{"formula": "Ca3MgTe4O16", "sg": "C2", "xc": "r2SCAN", "cell volume per atom [Å3/atom]": 12.6}
{"formula": "UPdIn", "sg": "P-62m", "xc": "PBEsol", "cell volume per atom [Å3/atom]": 20.9}
{"formula": "Ti2Cr", "sg": "I4/mmm", "case": "+1.5% (001) biaxial strain", "xc": "r2SCAN", "cell volume per atom [Å3/atom]": 15.3}
{"formula": "CaSr2PdO5", "sg": "Immm", "xc": "PBEsol", "cell volume per atom [Å3/atom]": 14.2}